First-principles data

1. tetragonal V8Co [I4/mmm, No. 139], (110)-oriented surface, thickness t = 18.5 Å: MEAM (force field) surface formation energy 2.58 J/m^2
2. monoclinic Mn3TeO8 [C2/m, No. 12]: PBEsol+DMFT (remark: not the ground state) long-time d-shell moment in the paramagnet (maximum over sites) 3.852 Bohr magnetons, largest unscreened (instantaneous) d-shell local moment 3.942 Bohr magnetons